First-principles data

The reaction HfCl4 → HfCl3* + Cl* at a full inhibitor layer of (dimethylamino)dimethyl(3,3,3-trifluoropropyl)silane (bound by SiMe2(C2H4CF3)(NMe2) → SiC6H13NF3* + CH3*; 1.3 per nm²), less one molecule per cell, on bare W(110) (1.48 nm² cell, gas at 10 Pa) was studied in transition-state theory on rev-vdW-DF2//r²SCAN+rVV10 (remark: not checked against measurements; the product can fall back, so it assumes a further step that takes 1 s; with estimated vibrations), where its log10 of the net turnover frequency in s⁻¹ at 150 °C, neglecting competing reactions equals 1.2, its log10 of the net turnover frequency in s⁻¹ at 250 °C, neglecting competing reactions equals 1.1 and its log10 of the net turnover frequency in s⁻¹ at 350 °C, neglecting competing reactions equals 1.0.

Within transition-state theory on optB88-vdW//r²SCAN+rVV10, the reaction Ru(tmm)(CO)3 → C7H5O3Ru* + H* (by C-H scission, and then H2O leaves to the gas; Ru(tmm)(CO)3 = tricarbonyl(trimethylenemethane)ruthenium) at a full inhibitor layer of 3-hexyne (bound by hexyne + H* → C6H11*; 2.8 per nm²), less one molecule per cell, on w-CoO(0001) with a bridging OH density of 5.7 × 10¹⁴ cm⁻² (Co native oxide model) (surface cell area 1.40 nm², p = 10 Pa) (remark: not checked against measurements; from a constrained structure, not a true saddle; the highest top is that of the by-product's leaving; the true top may be higher; this method nearly closes the oxide's gap; with estimated vibrations) is found to have a log10 of the net turnover frequency in s⁻¹ at 150 °C, neglecting competing reactions of -13.1, a log10 of the net turnover frequency in s⁻¹ at 250 °C, neglecting competing reactions of -10.8 and a log10 of the net turnover frequency in s⁻¹ at 350 °C, neglecting competing reactions of -9.1.

Within transition-state theory on rev-vdW-DF2//r²SCAN+rVV10, the reaction O-H* + Hf(NMe2)4 → O-Hf(NMe2)3* + HNMe2 (Hf(NMe2)4 = tetrakis(dimethylamido)hafnium) at a full inhibitor layer of bis(dimethylamino)dimethylsilane (bound by SiMe2(NMe2)2 + H* → SiC4H12N* + C2H7N; 2.0 per nm²), less one molecule per cell, on a-MoO$_{3}$ with 4.1 OH/nm² (Mo native oxide model) (surface cell area 1.46 nm², p = 10 Pa) (remark: not checked against measurements; from a constrained structure, not a true saddle; its electronic state is in doubt; one patch of a glass that a learned potential made; with estimated vibrations) is found to have a log10 of the net turnover frequency in s⁻¹ at 150 °C, neglecting competing reactions of 4.1, a log10 of the net turnover frequency in s⁻¹ at 250 °C, neglecting competing reactions of 4.1 and a log10 of the net turnover frequency in s⁻¹ at 350 °C, neglecting competing reactions of 4.0.

Within transition-state theory on r²SCAN+rVV10, the reaction O-[C3H9Si]* + GaMe3 → O-GaMe2* + [C3H9Si]Me (GaMe3 = trimethylgallium) at a full inhibitor layer of (dimethylamino)trimethylsilane (bound by SiMe3(NMe2) + H* → SiC3H9* + C2H7N; 2.8 per nm²), less one molecule per cell, on amorphous SiO$_{2}$ with 4.1×10¹⁴ OH/cm² (surface cell area 1.45 nm², p = 10 Pa) (remark: not checked against measurements; includes a rearrangement of the surface; one patch of a glass that a learned potential made; the slab has a lower form; with estimated vibrations) is found to have a log10 of the net turnover frequency in s⁻¹ at 150 °C, neglecting competing reactions of -20.7, a log10 of the net turnover frequency in s⁻¹ at 250 °C, neglecting competing reactions of -17.2 and a log10 of the net turnover frequency in s⁻¹ at 350 °C, neglecting competing reactions of -14.7.